Computed values

When hexagonal Na2AgInSe2 (P-6m2) is calculated with TM, the V/N is 23 Å³/atom.